Computed values

compound, symmetry, case, theory, remark, result
calcium rhodium gallium germanide (CaRh2GaGe), No. 107, "(1 0 0) surface plane, 4.2 Å film", HSE, -, calculated band gap 0.00 eV
ruthenium tantalum vanadium oxide (Ru2TaVO8), No. 44, -, r²SCAN, -, transverse speed of sound in a polycrystal 3.723 km/s; elastic Debye temperature 566.5 K
Pd-Ag-Zn compound PdAg4Zn5, No. 123, -, GGA-PBEsol, without LO-TO splitting, top optical phonon 180 cm-1
hafnium molybdenum germanide (HfMo11Ge4), No. 9, far pair, GGA-PBEsol, doubtful, interaction energy of the pair (negative for attraction) 0.076 eV
Al2CS, No. 122, -, r²SCAN, -, mean electron mass 0.32 m_e
ZrTi3Pd4In2Sb2, C2, -, HSE12, -, calculated band gap 0.82 eV
2H Cu3Al martensite, -, "Au_Al defect, 1 in 8", r²SCAN+SOC, -, density of states within about 0.4 eV of the Fermi level 0.293 states/eV per atom
MgRuNiGa, Pmmm, -, HSEsol, -, density of states within about 0.4 eV of the Fermi level 0.270 states/eV per atom
(1 1 0)-oriented Al3PAs2 surface, No. 36, 11.9 Å film, TASK, -, ionization energy 5.90 eV
Ca2VO4, -, "(010) film, about 14 Å thick (on the ordered crystal's own axes)", r²SCAN, -, electron affinity 1.84 eV
Rh-Pt compound Rh2Pt5, No. 12, -, r²SCAN, -, density of states within about 0.2 eV of the Fermi level 1.786 states/eV per atom
HfTaSe2Te2, P-1, "neutral Te-on-Se antisite (next to 2 Hf and 1 Ta), 24-atom cell", rVV10, doubtful: it relaxed to a cell whose proportions differ from the given one's by over 8%, density of states within about 0.4 eV of the Fermi level 0.502 states/eV per atom